[PBEsol on r2SCAN+rVV10 geometries] Ruddlesden-Popper phase Sr3Ti2O7 with 2 Hf substituted for Ti in a cell of 2 formula units, lowest arrangement found, stress-free, space group Cc, the ideal Ruddlesden-Popper cell's axes a ≤ b (remark: not checked against measurements): average Born effective charge of Hf along the a axis = 5.70 e, average Born dynamical charge of Hf along b = 5.70 e, Born effective charge along c averaged over all Hf ions = 5.59 e, average Born effective charge of O along the a axis = -2.78 e, average Born dynamical charge of O along b = -2.78 e, Born effective charge along c averaged over all O ions = -2.73 e
[PBEsol on r2SCAN+rVV10 geometries] perovskite-type SrHfO3 in which barium replaces 4 of the strontium atoms in 8 formula units, stress-free Pmm2 phase, one quasi-random configuration, a ≤ b ≤ c in the pseudocubic frame (remark: not checked against measurements): average Born effective charge of Hf along the a axis = 5.78 e, average Born dynamical charge of Hf along b = 5.78 e, Born effective charge along c averaged over all Hf ions = 5.83 e, average Born effective charge of O along the a axis = -2.80 e, average Born dynamical charge of O along b = -2.80 e, Born effective charge along c averaged over all O ions = -2.85 e